Q: What does HSE06 give for the neutral point defect Zr<sub>Al</sub> in trigonal Zr<sub>2</sub>Pd<sub>4</sub>ZnAl in P-3m1 (72-atom cell, from the pure elements) (remark: doubtful: it includes the strain energy of another functional's geometry)?
A: The formation enthalpy is 1.41 eV.

Task: estimate the LDA result for the neutral point defect Ru<sub>P</sub> in trigonal Ru<sub>3</sub>P<sub>2</sub> in P-3m1 (30-atom cell, P-rich) (remark: doubtful: it includes the strain energy of another functional's geometry).
Answer: formation enthalpy 4.68 eV

Q: What does r²SCAN give for the neutral point defect H<sub>i</sub> in rhombohedral Ca<sub>2</sub>RhPt<sub>3</sub> in R-3m (24-atom cell, from the pure elements)?
A: The formation enthalpy is 0.32 eV.

Q: What does LDA give for the neutral point defect V<sub>Sc</sub> (site 1 of 3) in monoclinic Y<sub>3</sub>Sc<sub>5</sub>N<sub>8</sub> in C2/m (32-atom cell, from the pure elements) (remark: doubtful: it includes the strain energy of another functional's geometry)?
A: The formation enthalpy is 10.21 eV.